Computed values

C-on-Hf substitutional defect near the amorphous HfO2/amorphous SiO2 heterointerface, 0.1 Å from interface 2 in a-SiO2, coordinated by 7 O by hybrid DFT (HSE06) (remark: one site in one model; includes a wider rearrangement of the stack; not converged with the cell's size; this method missed its lab check) -> disproportionation energy U_eff for 2 D^q → D^(q+1) + D^(q−1), q = 0 4.00 eV, disproportionation energy U_eff for 2 D^q → D^(q+1) + D^(q−1), q = -1 -1.89 eV, disproportionation energy U_eff for 2 D^q → D^(q+1) + D^(q−1), q = -2 2.51 eV, disproportionation energy U_eff for 2 D^q → D^(q+1) + D^(q−1), q = -3 -1.08 eV
an Al vacancy near the interface of pseudomorphic Al0.25Ga0.75N on GaN(0001), 1.6 Å into the Al0.25Ga0.75N from interface 1, the Ga face, (0001), of GaN against Al0.25Ga0.75N, at a site bonded to 4 N by hybrid DFT (HSE06) (remark: one site in one model; a broken-symmetry spin state; this method missed its lab check) -> disproportionation energy U_eff for 2 D^q → D^(q+1) + D^(q−1), q = 0 0.71 eV
O interstitial near the amorphous Al2O3/amorphous SiO2 interface, located 0.5 Å inside the amorphous Al2O3 layer from interface 2, coordinated by 1 O + 1 Si at charge +1 and by 1 Al + 1 Si at charge -2 by HISS (remark: one site in one model; the defect moves or rebonds away from this site; not converged with the cell's size; the same calculation in HSE06 missed its lab check) -> disproportionation energy U_eff for 2 D^q → D^(q+1) + D^(q−1), q = 0 0.84 eV
interstitial H near the interface of Al2O3 on Ge(001), 0.7 Å into the amorphous Al2O3 from interface 1, the upper (001) face of Ge against Al2O3, bonded to 1 O at charge +1, bonded to 1 O at charge -1 by hybrid DFT (HSE06) (remark: one site in one model; includes a wider rearrangement of the stack; the H stays a proton, with its electrons on the stack's own atoms; its depth differs with its charge; this method missed its lab check) -> disproportionation energy U_eff for 2 D^q → D^(q+1) + D^(q−1), q = 0 -2.99 eV
Si_Hf near the interface of amorphous SiO2 capped with orthorhombic Hf0.5Zr0.5O2(100), o-Hf0.5Zr0.5O2, d = 4.5 Å from interface 1, 7 O neighbours by DFT (r2SCAN) (remark: one site in one model; the same calculation in HSE06 missed its lab check) -> disproportionation energy U_eff for 2 D^q → D^(q+1) + D^(q−1), q = -1 -0.12 eV
oxygen vacancy near the GeO2/Ge(111) interface, 4.7 Å from interface 1 in a-GeO2, coordinated by 2 Ge by TASK (remark: one site in one model; the same calculation in HSE06 missed its lab check) -> disproportionation energy U_eff for 2 D^q → D^(q+1) + D^(q−1), q = +1 -1.28 eV
V_Ga near the HfO2/GaN(0001) interface, d = 4.2 Å from interface 2 into GaN, (000-1) N-face of GaN abutting HfO2, NN: 4 N by DFT (r2SCAN) (remark: one site in one model; the defect moves or rebonds away from this site; includes a wider rearrangement of the stack; not converged with the cell's size; the same calculation in HSE06 missed its lab check) -> disproportionation energy U_eff for 2 D^q → D^(q+1) + D^(q−1), q = +3 1.24 eV
interstitial O near the interface of amorphous La2O3 on amorphous SiO2, 1.8 Å into the amorphous La2O3 from interface 1, bonded to 4 La at charge +2, bonded to 4 La at charge -2 by HISS (remark: one site in one model; includes a wider rearrangement of the stack; the defect moves or rebonds away from this site; not converged with the cell's size; the same calculation in HSE06 missed its lab check) -> disproportionation energy U_eff for 2 D^q → D^(q+1) + D^(q−1), q = 0 1.79 eV, disproportionation energy U_eff for 2 D^q → D^(q+1) + D^(q−1), q = -1 -1.45 eV